DFT results

Compound, Space group, Case, Theory, Remark, Result, expt.
Li₂InO₂F, P3̄m1, -, PBEsol, -, shear modulus (Hill average) 43.89 GPa; Young's modulus (Hill average) 112.9 GPa; elastic constant C11 202.7 GPa; elastic constant C12 71.25 GPa; elastic constant C13 36.83 GPa, -
GaAl₂P₃, P3m1, +2% uniaxial strain parallel to [0001], PBEsol, without LO-TO splitting, top optical phonon 432 cm⁻¹, -
SrMgHgN2, I4mm, -, SCAN+rVV10, doubtful: the gap is so narrow that the bands may be inverted, mean electron mass 0.57 electron masses, -
Al₃PAsSb, C222₁, -, PBEsol, -, lowest optical phonon at the zone centre (negative if imaginary) 71.23 cm⁻¹, -
BaCF, C2/m, under biaxial strain of +2.4% in the (001) plane, r2SCAN+D3(BJ)-ATM, -, static permittivity 8.7, -
Mg2Zn2SnGeO8, C2/m, -, rigid-ion Morse (force field), -, volume 10.9 Å³ per atom, -
LiF, Fm3̄m, under biaxial strain of +1.6% in the (110) plane, PBEsol, -, computed smallest direct gap 8.808 eV, "unstrained LiF (Fm-3m): band gap = 14.2 eV (single crystal, direct)"
Hf2TiRu3Fe3Ge3, Imm2, -, HSE06, -, hole mass (harmonic mean over directions) 0.265 m_e; energy of mixing from TiRuFeGe and HfRuFeGe in the F-43m structure 7.640 meV/atom, -
Sr₂AlAsO₆, Fm3̄m, +1% uniaxial strain parallel to [111], PBEsol, -, volume 10.8 Å³ per atom, -
PbFe₂I₆, C2/m, -, PBEsol+DMFT, -, computed band gap 1.64 eV, -
Rb5CuSb2, R-3m, on the lattice of K5CuSb2, r²SCAN, -, mean distance to the nearest neighbour 3.142 Å; mean distance from the Rb site to its first shell of neighbours 3.810 Å, -
WCuSe2, P63mc, -, LDA, -, computed band gap 0.00 eV, -